{"formula": "Al self-diffusion along the coherent interface of Al(111) with Ti-terminated TiN(111)", "case": "1:1 surface unit cells, twist angle 0°, in-plane strain in TiN of -5.6% and -5.6%", "xc": "RPBE", "remark": "the same calculation in r2SCAN missed its lab check; an idealized interface; may depend on the cell's width", "energy of formation of an Al self-interstitial [eV]": 2.73}